First-principles data

Q: What does r²SCAN give for an O atom (bonded to 2 In and 1 Zn; 2.59 Å from the defect) at an O vacancy holding two H (charge 0; as two H on metals; the missing O was bonded to 4 In; nearest metals In at 2.1 Å, In at 2.3 Å, In at 2.3 Å, In at 2.5 Å and Zn at 3.5 Å) in amorphous InGaZnO4 of low density (5.53 g/cm³) (remark: such values missed their lab check; a learned potential made the glass; the structure isn't a minimum in HSE06)?
A: The electric quadrupole coupling constant C_Q of the O-17 nucleus is 4.55 MHz and the η (EFG) is 0.49.

Task: estimate the HSE06 on r²SCAN geometries result for an O atom (bonded to 3 In; 3.83 Å from the defect) at interstitial H (charge -1; as a hydroxyl; nearest metals In at 2.6 Å, Zn at 2.6 Å, In at 2.6 Å, In at 2.6 Å and Zn at 2.7 Å) in non-crystalline In–Ga–Zn oxide with [In]:[Ga]:[Zn] = 2:1:1 (remark: such values missed their lab check; a learned potential made the glass; it may ionize in a larger cell; metals trap two of the electrons, and in HSE06 such forms are almost never as stable as charge +1).
Answer: electric quadrupole coupling constant C_Q of the O-17 nucleus 4.67 MHz

Q: What does r²SCAN give for an O atom (bonded to 1 In and 2 Zn; 2.93 Å from the defect) at an O vacancy (charge +2; the missing O was bonded to 2 In and 2 Zn; nearest metals Zn at 2.1 Å, In at 2.1 Å, In at 2.5 Å, Zn at 2.7 Å and Zn at 3.3 Å) in non-crystalline In–Ga–Zn oxide with [In]:[Ga]:[Zn] = 1:1:2 (remark: such values missed their lab check; a learned potential made the glass)?
A: The electric quadrupole coupling constant C_Q of the O-17 nucleus is 4.84 MHz and the η (EFG) is 0.27.

Task: estimate the HSE06 on r²SCAN geometries result for an O atom (bonded to 2 Ga and 1 Zn at 1.85 to 1.96 Å) in amorphous In-Ga-Zn oxide (In:Ga:Zn = 1:2:1) (defect-free, quenched sample 3) (remark: such values missed their lab check; a learned potential made the glass).
Answer: electric quadrupole coupling constant C_Q of the O-17 nucleus 6.28 MHz

Q: What does r²SCAN give for an O atom (bonded to 1 In and 3 Ga; to 1 In and 2 Ga without the defect; 3.33 Å from the defect) at an O vacancy holding one H (charge -1; as H on metal; the missing O was bonded to 1 In and 2 Ga; nearest metals Ga at 1.7 Å, In at 1.8 Å, Ga at 2.3 Å, Ga at 3.2 Å and Ga at 3.3 Å) in amorphous In-Ga-Zn oxide (In:Ga:Zn = 1:4:1) (remark: such values missed their lab check; a learned potential made the glass; metals trap two of the electrons, and in HSE06 such forms are almost never as stable as charge +1)?
A: The electric quadrupole coupling constant C_Q of the O-17 nucleus is 2.80 MHz and the η (EFG) is 0.82.

Task: estimate the r²SCAN result for an O atom (bonded to 3 Ga; 2.63 Å from the defect) at interstitial H (charge -1; as H on metal; nearest metals Ga at 1.5 Å, Ga at 1.8 Å, Ga at 3.0 Å, Ga at 3.1 Å and Ga at 3.2 Å) in amorphous oxide of Ga and Zn in the atomic ratio 5:1 (remark: such values missed their lab check; a learned potential made the glass; usually not the lowest form at this charge).
Answer: electric quadrupole coupling constant C_Q of the O-17 nucleus 4.88 MHz and η (EFG) 0.66

Q: What does LAK on r²SCAN geometries give for an O atom (bonded to 2 In and 1 Ga; 3.97 Å from the defect) at interstitial H (charge -1; as H on metal; nearest metals In at 1.9 Å, In at 2.3 Å, In at 2.7 Å, In at 3.2 Å and Ga at 3.4 Å) in amorphous oxide of In and Ga in the atomic ratio 1:1 (remark: such values missed their lab check; a learned potential made the glass; usually not the lowest form at this charge)?
A: The electric quadrupole coupling constant C_Q of the O-17 nucleus is 5.00 MHz.

Q: What does r²SCAN give for an O atom (bonded to 2 In and 2 Zn; to 1 In and 3 Zn without the defect; 2.83 Å from the defect) at interstitial H (charge -1; as a hydroxyl; nearest metals Zn at 2.3 Å, Zn at 2.4 Å, Zn at 2.5 Å, In at 2.5 Å and Zn at 2.7 Å) in non-crystalline In–Ga–Zn oxide with [In]:[Ga]:[Zn] = 2:1:3 (remark: such values missed their lab check; a learned potential made the glass; it may ionize in a larger cell; metals trap two of the electrons, and in HSE06 such forms are almost never as stable as charge +1; includes a lasting rearrangement of the glass)?
A: The electric quadrupole coupling constant C_Q of the O-17 nucleus is -2.62 MHz and the η (EFG) is 0.87.

Q: What does r²SCAN give for an O atom (bonded to 2 In and 1 Ga at 1.87 to 2.21 Å) in non-crystalline In–Ga–Zn oxide with [In]:[Ga]:[Zn] = 5:1:6 (defect-free, quenched sample 1) (remark: such values missed their lab check; a learned potential made the glass; the sign means little, as η is near 1)?
A: The electric quadrupole coupling constant C_Q of the O-17 nucleus is 2.23 MHz and the η (EFG) is 0.96.

Q: What does HSE06 on r²SCAN geometries give for an O atom (bonded to 3 In; 3.70 Å from the defect) at an O vacancy (charge +2; the missing O was bonded to 3 In and 1 Ga; nearest metals In at 2.4 Å, In at 2.4 Å, In at 2.7 Å, Ga at 3.0 Å and Ga at 3.5 Å) in amorphous oxide of In and Ga in the atomic ratio 3:1 (remark: such values missed their lab check; a learned potential made the glass; includes a lasting rearrangement of the glass)?
A: The electric quadrupole coupling constant C_Q of the O-17 nucleus is 4.47 MHz.

Q: What does r²SCAN with semicore states give for an O atom (bonded to 1 Ga and 2 Zn at 1.81 to 1.94 Å) in non-crystalline In–Ga–Zn oxide with [In]:[Ga]:[Zn] = 4:2:3 (defect-free, quenched sample 5) (remark: such values missed their lab check; a learned potential made the glass)?
A: The electric quadrupole coupling constant C_Q of the O-17 nucleus is 4.57 MHz.